Computed values

Crystal	Space group	System	Method	Remark	Result
YSc2InN4	P2/m	+3.6% biaxial strain in the (001) plane, other dimensions held	r2SCAN	-	average nearest-neighbour interatomic distance 2.345 Å; shortest bond length from Y to its first coordination sphere 2.423 Å; longest Y bond length in the first coordination shell 2.438 Å
Hf₆CoBi₂	P6̄2m	+3% isotropic strain within the (0001) plane	PET-OMAD-S (machine-learned potential)	-	V/N 21.3 Å³/atom
Al₂Rh	P4/mmm	cell parameters taken from Al₂Cu	r2SCAN	-	average nearest-neighbour interatomic distance 2.491 Å; ⟨d⟩ from the Rh site to its 8 NNs 2.491 Å
CoPt₃Ni₂	C2/m	(001) plane strained biaxially by +1.5%, remaining dimensions unchanged	SevenNet-l3i5 (machine-learned potential)	-	ΔE vs. the undeformed cell 8.422 meV per atom; direction-averaged in-plane stress σ_ip (positive for tension) 6.321 GPa
TaMo5	P2/m	+1.5% uniaxial strain along [010]	LDA	-	V/N 15.4 Å³/atom
SnSiO4	Cmmm	on the lattice of GeSiO4	GW (G₀W₀@PBE)	-	calculated bandgap energy 5.93 eV
Ge₃Si₇	Imm2	under an applied pressure of 6 GPa	PBEsol	-	longest Si bond length in the first coordination shell 2.346 Å; volumetric change -5.904 %
Sr₂PdAu₃Ge₄	I2₁2₁2₁	-	PET-OMat-S (machine-learned potential)	-	bulk modulus B_0 67 GPa
Al₃As₂Sb	I4̄m2	-	r2SCAN	-	lattice constant a 4.136 Å; c-axis lattice parameter 17.51 Å; D_calc 3.910 g/cc; average nearest-neighbour interatomic distance 2.509 Å; shortest bond length from Sb to its first coordination sphere 2.623 Å; longest Sb bond length in the first coordination shell 2.623 Å
rock-salt TaC	-	-	LDA	without LO-TO splitting	highest optical phonon frequency at Γ 575 cm-1
Al₄PAs₃	Pmm2	+0.75% isotropic strain within the (001) plane	r2SCAN	-	directional harmonic mean hole mass ⟨1/m_h*⟩⁻¹ 0.289 m_e; ΔE vs. the undeformed cell 0.957 meV per atom; direction-averaged in-plane stress σ_ip (positive for tension) 0.917 GPa
Sb	R3̄m	-	PET-OMAD-S (machine-learned potential)	doubtful: it includes the strain energy of another functional's geometry	energy per atom referenced to the R3̄m structure 0.05 meV per atom